Calculated properties

Formula, Space group, Functional, Result
Nb2Te2Se, P21/m, DFT (r2SCAN), phonon-limited resistivity at 300 K along the best direction in r2SCAN 201.01 μΩ cm; ratio of the highest to the lowest resistivity by direction in r2SCAN 2.97; phonon-limited resistivity at 77 K by Ziman's formula in r2SCAN 66.09 μΩ cm; rise of the phonon-limited resistivity with temperature at 300 K in r2SCAN 0.348 % per K; Drude lifetime of the electrons at 300 K in r2SCAN 4.9 fs; plasma energy in r2SCAN 1.75 eV
Zr3ON, C2/m, DFT (r2SCAN), phonon-limited resistivity at 300 K along the best direction in r2SCAN 38.74 μΩ cm; ratio of the highest to the lowest resistivity by direction in r2SCAN 2.74; phonon-limited resistivity at 77 K by Ziman's formula 8.93 μΩ cm; rise of the phonon-limited resistivity with temperature at 300 K in r2SCAN 0.386 % per K; Drude lifetime of the electrons at 300 K in r2SCAN 6.6 fs; plasma energy in r2SCAN 3.41 eV
Ru2B3, P63/mmc, DFT (r2SCAN), phonon-limited resistivity at 300 K along the best direction in r2SCAN 4.34 μΩ cm
La2CuGa, Amm2, DFT (r2SCAN), phonon-limited resistivity at 300 K along the best direction in r2SCAN 74.58 μΩ cm; ratio of the highest to the lowest resistivity by direction in r2SCAN 1.34; phonon-limited resistivity at 77 K by Ziman's formula in r2SCAN 17.97 μΩ cm; rise of the phonon-limited resistivity with temperature at 300 K in r2SCAN 0.342 % per K; Drude lifetime of the electrons at 300 K in r2SCAN 8.6 fs; plasma energy in r2SCAN 2.63 eV
La3Bi2Te, C2/m, DFT (r2SCAN), phonon-limited resistivity at 300 K along the best direction in r2SCAN 26.91 μΩ cm; ratio of the highest to the lowest resistivity by direction in r2SCAN 1.01; phonon-limited resistivity at 77 K by Ziman's formula 5.42 μΩ cm; rise of the phonon-limited resistivity with temperature at 300 K in r2SCAN 0.346 % per K; Drude lifetime of the electrons at 300 K in r2SCAN 17.2 fs; plasma energy in r2SCAN 3.24 eV
Ti2Pd3Pt3, P63/mmc, DFT (r2SCAN), phonon-limited resistivity at 300 K along the best direction in r2SCAN 33.30 μΩ cm; ratio of the highest to the lowest resistivity by direction in r2SCAN 1.54; phonon-limited resistivity at 77 K by Ziman's formula in r2SCAN 5.27 μΩ cm; rise of the phonon-limited resistivity with temperature at 300 K 0.369 % per K; Drude lifetime of the electrons at 300 K in r2SCAN 57.6 fs; plasma energy in r2SCAN 1.50 eV
MgNi3Si2, P63/mmc, DFT (r2SCAN), phonon-limited resistivity at 300 K along the best direction in r2SCAN 8.43 μΩ cm
Zr3In, Pm-3m, DFT (r2SCAN), phonon-limited resistivity at 300 K along the best direction in r2SCAN 34.42 μΩ cm; ratio of the highest to the lowest resistivity by direction in r2SCAN 1.00; phonon-limited resistivity at 77 K by Ziman's formula in r2SCAN 5.92 μΩ cm; rise of the phonon-limited resistivity with temperature at 300 K in r2SCAN 0.355 % per K; Drude lifetime of the electrons at 300 K in r2SCAN 10.1 fs; plasma energy in r2SCAN 3.75 eV
Hf3C2N, Immm, DFT (r2SCAN), phonon-limited resistivity at 300 K along the best direction in r2SCAN 10.40 μΩ cm; ratio of the highest to the lowest resistivity by direction in r2SCAN 1.16; phonon-limited resistivity at 77 K by Ziman's formula in r2SCAN 1.04 μΩ cm; rise of the phonon-limited resistivity with temperature at 300 K in r2SCAN 0.479 % per K; Drude lifetime of the electrons at 300 K in r2SCAN 12.8 fs; plasma energy in r2SCAN 5.84 eV
TmRu2Ge2, I4/mmm, DFT (r2SCAN), phonon-limited resistivity at 300 K along the best direction in r2SCAN 16.46 μΩ cm
Dy4S3, R-3m, DFT (r2SCAN), phonon-limited resistivity at 300 K along the best direction in r2SCAN 42.13 μΩ cm
C14 Laves phase KNa2, -, DFT (r2SCAN), phonon-limited resistivity at 300 K along the best direction in r2SCAN 9.68 μΩ cm
HfPtAl, P-62m, DFT (r2SCAN), phonon-limited resistivity at 300 K along the best direction in r2SCAN 33.31 μΩ cm
YAu, Cmcm, DFT (r2SCAN), phonon-limited resistivity at 300 K along the best direction in r2SCAN 24.40 μΩ cm
La3Ni2B2N3, I4/mmm, DFT (r2SCAN), phonon-limited resistivity at 300 K along the best direction in r2SCAN 21.72 μΩ cm; ratio of the highest to the lowest resistivity by direction in r2SCAN 3.29; phonon-limited resistivity at 77 K by Ziman's formula in r2SCAN 2.79 μΩ cm; rise of the phonon-limited resistivity with temperature at 300 K in r2SCAN 0.419 % per K; Drude lifetime of the electrons at 300 K in r2SCAN 9.7 fs; plasma energy in r2SCAN 4.22 eV
Ho2Ir2Si, C2/c, DFT (r2SCAN), phonon-limited resistivity at 300 K along the best direction in r2SCAN 62.81 μΩ cm